First-principles data

compound; case; functional; remark; result
free-standing (101) slab of polar orthorhombic (Pca21) Hf0.5Zr0.5O2 with 8 cation layers; polar axis c, Hf and Zr in alternate planes, with 4 H2O taken up on each face and 1 × (H⁺ taken off on the positive face and H⁺ added on the negative face) per 37 Å² cell; r2SCAN+rVV10; "not checked against measurements; some molecules are loosely bound and turn easily; sensitive to the arrangement of H; the k-mesh can miss a band edge"; "ionisation energy E_I on the P+ side 6.03 eV; ionization potential (IP) of the negative polar face 4.70 eV"
free-standing (011) slab of polar orthorhombic (Pca21) HfO2 with 12 cation layers; polar axis c, with 1 × (OH⁻ added on the positive face and H⁺ added on the negative face) per 37 Å² cell; r2SCAN+rVV10; "the same calculation in HSE06 missed its lab check; sensitive to the arrangement of H; the k-mesh can miss a band edge"; "ionisation potential from the bulk valence band maximum at the positively polarised face 7.58 eV; ionization energy from the bulk VBM at the negative polar surface 6.09 eV"